DFT results

formula & space group & system & theory & result \\
\hline
SrCu2O4 & I41/a & - & r2SCAN & heat of formation -1.47 eV atom⁻¹ \\
TiGe$_2$O$_6$ & P4$_2$/mnm & neutral missing O atom, at the O-rich extreme & r2SCAN & E$_{form}$ 4.70 eV \\
YZrAsS & P4/nmm & - & r2SCAN & net magnetization 0.00 μB/atom \\
Zn$_{15}$SiSe$_6$S$_{10}$ & R3m & - & r2SCAN & r2SCAN electronic dielectric constant 6.14 \\